- baddeleyite-type HfO₂, hafnium self-interstitial (Hfᵢ), spin magnetic moments of 0 and 1 μB in charge states +4 and +3, respectively: r²SCAN (remark: such barriers missed their lab check, and real ones can be far lower) Marcus barrier for conduction-band electron capture by the +4 charge state 0.53 eV